Calculated properties

compound  symmetry  system  functional  result
Ni₂TbGe₂  P4/nmm  -  a learned potential, Reuss's bound at 300 K, on a structure that the potential relaxed and DFT didn't  MLFF Reuss bound on the bulk modulus at T = 300 K 126.6 GPa
InSbBr<sub>6</sub>  C2  -  vdW-DF-cx  computed E<sub>g</sub> 2.08 eV
LiMgCd  Cmcm  compare: elements  BEEF-vdW  BEEF-vdW formation energy -0.164 eV/atom; BEEF-vdW ensemble spread in E<sub>form</sub> 0.052 eV/atom
Ba2YBiO6  R-3  -  DFT (PBEsol)  E<sub>form</sub> -2.52 eV/atom